SiH3CH3 adsorbed on Si-terminated MnP-type RhSi(011) (axes b < a < c) precovered with 8.8 CH3 per nm², 1.58 nm² cell; rev-vdW-DF2 (remark: the layer rearranges into a lower form than its reference; the search may have missed a lower arrangement of the layer); d_C–H of the adsorbed species: 1.10 Å; d_C–Si of the adsorbed species: 1.88 Å; d_max(Si-H) within the adsorbate: 1.50 Å
Ru(acac)3 adsorbed on Ru(0001) precovered with 5.7 CO per nm², 1.59 nm² cell, acac: acetylacetonate; rev-vdW-DF2; d_C–H of the adsorbed species: 1.15 Å